Simulation summary

r2SCAN+rVV10 predicts that monoclinic Rh2I5Br [Cm, No. 8] has a volumetric mass density of 6.046 g/cm^3, an average nearest-neighbor distance of 2.613 Å, an a of 6.765 Å, a lattice constant b of 11.56 Å, a length of lattice vector c of 6.806 Å and a ∠(a, c) of the conventional cell of 108.2 deg.
r2SCAN predicts that tetragonal BaV2PbO6 [P4/mmm, No. 123] has a volumetric mass density of 7.543 g/cm^3, an average nearest-neighbor distance of 2.109 Å, an a of 3.905 Å, a length of lattice vector c of 7.830 Å and a mean distance between the lead site and the 12 closest atoms of 2.747 Å.
r2SCAN predicts that PtPdZnGa [P4mm] has a volumetric mass density of 12.66 g/cm^3, an average nearest-neighbor distance of 2.662 Å, an a of 2.845 Å, a length of lattice vector c of 7.080 Å and a mean distance between the zinc site and the 12 closest atoms of 2.752 Å.
rev-vdW-DF2 gives tetragonal Ca2Au2STeF2 [P4mm, No. 99] a volumetric mass density of 7.447 g/cm^3, an average nearest-neighbor distance of 2.579 Å, an a of 4.000 Å, a length of lattice vector c of 9.362 Å and a mean distance between the gold site and the 8 closest atoms of 2.837 Å.
HSE06 predicts that cubic titania [Fd-3m, No. 227] has a volumetric mass density of 1.848 g/cm^3, an average nearest-neighbor distance of 1.800 Å, an a of 8.312 Å and a mean distance between the titanium site and the 4 closest atoms of 1.800 Å. Measurements on TiO2 (phase not stated) find a density of 4.25 g/cm³ (theoretical density).
r2SCAN gives rhombohedral Ni2CrAl3O8 [R-3m, No. 166] a volumetric mass density of 4.664 g/cm^3, an average nearest-neighbor distance of 1.920 Å, an a of 5.673 Å, a length of lattice vector c of 14.50 Å and a mean distance between the nickel site and the 4 closest atoms of 1.958 Å.
r2SCAN predicts that orthorhombic HfRhPb [Pnma, No. 62] has a volumetric mass density of 13.38 g/cm^3, an average nearest-neighbor distance of 2.749 Å, an a of 6.951 Å, a lattice constant b of 4.265 Å, a length of lattice vector c of 8.181 Å and a mean distance between the lead site and the 9 closest atoms of 2.944 Å.
r2SCAN predicts that monoclinic Au3BiTe4 [C2/m, No. 12] has a volumetric mass density of 9.834 g/cm^3, an average nearest-neighbor distance of 2.805 Å, an a of 11.62 Å, a lattice constant b of 8.463 Å, a length of lattice vector c of 4.503 Å and a ∠(a, c) of the conventional cell of 91.92 deg.
r2SCAN gives trigonal SrHg5Bi4 [P-3m1, No. 164] a volumetric mass density of 10.07 g/cm^3, an average nearest-neighbor distance of 3.067 Å, an a of 4.802 Å, a length of lattice vector c of 15.91 Å and a mean distance between the Hg site and its first-shell neighbors of 3.158 Å.
r2SCAN+rVV10 gives β-SnSe [Cmcm] a volumetric mass density of 6.180 g/cm^3, an average nearest-neighbor distance of 2.706 Å, an a of 4.251 Å, a lattice constant b of 11.80 Å, a length of lattice vector c of 4.234 Å and a mean distance between the tin site and the 5 closest atoms of 2.948 Å. Experiment gives SnSe (Pnma) a density of 6.18 g/cm³ (theoretical (fully dense) density).
PBEsol gives monoclinic Ni6InSn2 [C2/m, No. 12] a volumetric mass density of 9.497 g/cm^3, an average nearest-neighbor distance of 2.493 Å, an a of 8.686 Å, a lattice constant b of 4.021 Å, a length of lattice vector c of 7.697 Å and a ∠(a, c) of the conventional cell of 113.6 deg.
PBEsol gives Cd3Hg2S3Te2 [I-4m2] a volumetric mass density of 6.338 g/cm^3, an average nearest-neighbor distance of 2.608 Å, an a of 4.341 Å, a length of lattice vector c of 30.30 Å and a mean distance between the mercury site and the 4 closest atoms of 2.682 Å.
PBEsol gives trigonal NaMgSbCl6 [P312, No. 149] a volumetric mass density of 2.748 g/cm^3, an average nearest-neighbor distance of 2.555 Å, an a of 6.593 Å, a length of lattice vector c of 6.129 Å and a mean distance between the magnesium site and the 6 closest atoms of 2.499 Å.
r2SCAN predicts that tetragonal Co4LiIn3 [P4/mmm, No. 123] has a volumetric mass density of 8.508 g/cm^3, an average nearest-neighbor distance of 2.570 Å, an a of 3.125 Å, a length of lattice vector c of 11.74 Å and a mean distance between the lithium site and the 8 closest atoms of 2.487 Å.
PBEsol predicts that monoclinic Na2ZnSnSSe3 [Cm, No. 8] has a volumetric mass density of 4.176 g/cm^3, an average nearest-neighbor distance of 2.545 Å, an a of 7.582 Å, a lattice constant b of 7.947 Å, a length of lattice vector c of 6.857 Å and a ∠(a, c) of the conventional cell of 106.1 deg.
r2SCAN+D3(BJ) gives triclinic C6H14AgN4O12 [P-1, No. 2] a volumetric mass density of 2.189 g/cm^3, an average nearest-neighbor distance of 1.119 Å, an a of 5.221 Å, a lattice constant b of 6.753 Å, a length of lattice vector c of 10.32 Å and a mean distance between the silver site and the 4 closest atoms of 2.168 Å.
r2SCAN predicts that V4Rh4As3P [Pm] has a volumetric mass density of 8.579 g/cm^3, an average nearest-neighbor distance of 2.401 Å, an a of 6.121 Å, a lattice constant b of 3.824 Å, a length of lattice vector c of 7.205 Å and a ∠(a, c) of the conventional cell of 90.19 deg.
PBEsol gives hexagonal TiCoGe [P63/mmc, No. 194] a volumetric mass density of 7.652 g/cm^3, an average nearest-neighbor distance of 2.469 Å, an a of 4.110 Å, a length of lattice vector c of 5.324 Å and a shortest interatomic distance involving Co of 2.373 Å.
r2SCAN gives rhombohedral AlInS2 [R-3m, No. 166] a volumetric mass density of 4.191 g/cm^3, an average nearest-neighbor distance of 2.619 Å, an a of 3.543 Å, a length of lattice vector c of 22.51 Å and a mean distance between the aluminum site and the 6 closest atoms of 2.431 Å.
r2SCAN predicts that SnSe2 [Pbcn] has a volumetric mass density of 5.140 g/cm^3, an average nearest-neighbor distance of 2.602 Å, an a of 5.285 Å, a lattice constant b of 8.371 Å, a length of lattice vector c of 8.082 Å and a mean distance between the tin site and the 6 closest atoms of 3.034 Å. Experiment gives SnSe2 (trigonal, P-3m1) a density of 6.01 g/cm³.
r2SCAN gives AlNbC2 [P4/mmm] a volumetric mass density of 5.682 g/cm^3, an average nearest-neighbor distance of 2.190 Å, an a of 3.096 Å, a length of lattice vector c of 4.386 Å and a mean distance between the aluminum site and the 6 closest atoms of 2.191 Å.
r2SCAN predicts that orthorhombic TaTi3C2Ge2 [Pmm2, No. 25] has a volumetric mass density of 7.172 g/cm^3, an average nearest-neighbor distance of 2.309 Å, an a of 3.049 Å, a lattice constant b of 5.756 Å, a length of lattice vector c of 6.515 Å and a mean distance between the germanium site and the 10 closest atoms of 2.846 Å.
HSE06 predicts that monoclinic Cs6H2ClF3 [Cm, No. 8] has a volumetric mass density of 3.866 g/cm^3, an average nearest-neighbor distance of 3.091 Å, an a of 23.29 Å, a lattice constant b of 4.464 Å, a length of lattice vector c of 7.812 Å and a ∠(a, c) of the conventional cell of 109.4 deg.
PBEsol gives orthorhombic Au2Se [Cmcm, No. 63] a volumetric mass density of 11.82 g/cm^3, an average nearest-neighbor distance of 2.525 Å, an a of 4.431 Å, a lattice constant b of 8.195 Å, a length of lattice vector c of 7.316 Å and a mean distance between the Au site and its first-shell neighbors of 2.714 Å.